First-principles data

WMo3S3Te5 (Pm, no. 6), (001) biaxial strain, ε = -0.8% | DFT (PBEsol) (remark: doubtful) | electron effective mass 0.59 m0
ScZnAlO4 (R3m, no. 160) | r2SCAN meta-GGA | electron effective mass 0.43 m0
InAlSeTe (P3m1, no. 156), +1.6% (0001) biaxial strain, out-of-plane dimension fixed | rev-vdW-DF2 | electron effective mass 0.12 m0
chalcopyrite CuAlS2 | DFT (PBE) | electron effective mass 0.21 m0 [measured: electron mass = 0.12 m_e (single crystal, exciton reflectivity analysis)]
Sr2HfZrO6 (I4/m, no. 87) | LDA+U | electron effective mass 0.64 m0
WMoTe4 (P-6m2, no. 187) | r2SCAN+rVV10 (remark: doubtful) | electron effective mass 0.48 m0
SnGeSi2O8 (Cmm2) | rSCAN | electron effective mass 0.33 m0
Sr2ZrPbO6 (P4/mmm, no. 123) | DFT (PBE) | electron effective mass 0.32 m0
GaBNAs (P-6m2, no. 187) | r2SCAN+D3(BJ) | electron effective mass 0.11 m0
GaAl3N4 (P-43m, no. 215) | DFT-LDA | electron effective mass 0.40 m0
Ga4Te3Se (P3m1, no. 156), +2.25% (0001) biaxial strain, out-of-plane dimension fixed | PBE+D3(BJ) (remark: doubtful: the gap is so narrow that the bands may be inverted) | electron effective mass 0.14 m0
Ag2S (Pn-3m, no. 224) | r2SCAN meta-GGA | electron effective mass 0.36 m0 [measured: Ag2S (β): electron mass = 0.23 m_e]
Sn3MgO4 (P4mm, no. 99) | PBE+D3(BJ) | electron effective mass 0.42 m0
ZnSiO3 (Imm2), +2.4% uniaxial strain along [100], other dimensions held | DFT (PBEsol) | electron effective mass 0.31 m0
Ge3SSeTe (Cm, no. 8), sheared by +2.25% between the [010] and [001] axes | DFT (PBE) (remark: doubtful) | electron effective mass 0.20 m0
BaCaZr2O6 (Pmm2, no. 25) | r2SCAN meta-GGA | electron effective mass 0.68 m0